Computed values

Q: What does GGA-PBE give for MnAu (Pm-3m) (remark: not the ground state)?
A: The net magnetization is 2.08 μ_B/atom.

Q: What does GGA-PBE give for MnFePtNi (Pmmm) (+2.4% biaxial strain in the (010) plane)?
A: The net magnetization is 1.77 μ_B/atom.

Task: estimate the RPBE result for MnBi (P63/mmc) (magnetic ordering: ferromagnetic).
Answer: net magnetization 1.76 μ_B/atom
Experiment gives MnBi (NiAs type, P63/mmc) a saturation moment per atom of 1.98 μB (annealed above 200 C).

Task: estimate the GGA-PBEsol result for FePtNi6 (P4/mmm).
Answer: net magnetization 0.83 μ_B/atom

Q: What does revPBE give for CeBrCl2 (Pm)?
A: The net magnetization is 0.25 μ_B/atom.

Q: What does GGA-PBE give for monoclinic NiWO4 (+1.5% biaxial strain parallel to (001), zero out-of-plane strain)?
A: The net magnetization is 0.33 μ_B/atom.

Q: What does r²SCAN give for MnV2P4O14 (P-1)?
A: The net magnetization is 0.43 μ_B/atom.

Q: What does GGA-PBE give for MnSn2 (I4/mcm)?
A: The net magnetization is 0.73 μ_B/atom.